Simulation summary

PBEsol predicts that Fe<sub>3</sub>Ni<sub>4</sub>Pd<sub>3</sub>Pt<sub>2</sub> (P2/m, no. 10) has an a-axis length of 5.267 Å, a lattice constant b of 3.660 Å, a cell length c of 8.297 Å and a β angle of the conventional unit cell of 107.8 degrees.